Calculated properties

NiCu3Al in I4mm, at 7.5 gigapascals | r2SCAN meta-GGA | length of lattice vector a: 2.901 Å | unit-cell edge length c: 13.36 Å | crystal density: 8.162 g/cm3 | mean NN distance: 2.435 Å | shortest Cu nearest-neighbour distance: 2.426 Å | first-shell Cu bond distance (max.): 2.901 Å